Computed values

Crystal; Space group; Case; Functional; Remark; Result; measured
rhombohedral HfTi₇C₄N₄; R3m; Fe dopant on a Ti site (site 4 of 7), 14.3% Fe; GGA-PBEsol; -; "D(E) averaged from about 0.4 eV below to about 0.4 eV above EF 0.393 states/eV per atom; spin polarization P close to the Fermi level -14.78 %; total spin magnetic moment of the cell 0.445 Bohr magnetons; largest on-site spin moment 0.389 Bohr magnetons"; -
tetragonal CaMgGe; P4/nmm; -; GW (G₀W₀@HSE06); -; calculated VBM–CBM gap 0.62 eV; -
post-perovskite MnGeO₃; -; -; r²SCAN0; not the ground state; "calculated largest eigenvalue gap in the neighborhood of the Fermi level 3.955 eV; calculated highest occupied to lowest unoccupied eigenvalue gap 3.955 eV; largest on-site spin moment 4.619 Bohr magnetons"; MnGeO3 (orthopyroxene (enstatite type), Pbca): ordered moment = 4.37 μB (for Mn, 1.1 K, first Mn sublattice, neutron diffraction)
tetragonal MgTaN₂; I4₁/amd; -; GGA-PBEsol; -; mean atomic volume 10.1 A^3/atom; -